DFT results

## monoclinic GeN8Si2Sn3 (Pm, no. 6), -2% biaxial strain in the (001) plane
DFT-PBE results
remark: doubtful
hole mass (harmonic mean over directions): 1.836 m_e

## BiSbSe3, two-dimensional (2D) nanosheet
DFT-PBEsol results
hole mass (harmonic mean over directions): 0.907 m_e

## Li2SrSnS4 (I-42m), +2.4% uniaxial strain along [100]
DFT-PBEsol results
hole mass (harmonic mean over directions): 0.757 m_e
energy relative to the unstrained cell: 2.534 meV/atom
uniaxial stress, positive in tension: 1.553 GPa

## Sr2HfTiO6 (P4/m)
DFT-PBE results
hole mass (harmonic mean over directions): 1.271 m_e

## MoS2, sheet
DFT (LDA) results
remark: doubtful
hole mass (harmonic mean over directions): 0.553 m_e

## cubic Nb2O7Pb2 (Fd-3m, no. 227)
DFT-PBE results
remark: doubtful
hole mass (harmonic mean over directions): 1.903 m_e

## orthorhombic CdO7Ta2Zn (Imma, no. 74)
DFT-PBE results
hole mass (harmonic mean over directions): 1.351 m_e

## orthorhombic O7TaY3 (Cmmm, no. 65)
DFT-PBE results
hole mass (harmonic mean over directions): 1.528 m_e

## rhombohedral AlGa2InO6 (R3, no. 146), -3% uniaxial strain along [11-20]
DFT-PBE results
remark: doubtful
hole mass (harmonic mean over directions): 1.473 m_e

## CdGa2PbO6 (R-3), at 3 GPa
DFT-PBEsol results
hole mass (harmonic mean over directions): 2.191 m_e

## orthorhombic BaO6SrTi2 (Pmm2, no. 25), +1.6% uniaxial strain along [001]
DFT-PBEsol results
remark: doubtful
hole mass (harmonic mean over directions): 1.192 m_e

## ScGaO3 (R3c), on the lattice of InGaO3
DFT-PBEsol results
remark: doubtful
hole mass (harmonic mean over directions): 0.923 m_e